1. ordered BaScAuTe₁.₅Se₁.₅ (Pm, monoclinic): HSE06 ΔH_mix relative to BaScAuTe₃ (P21/m) and BaScAuSe₃ (P21/m) 53.87 meV atom⁻¹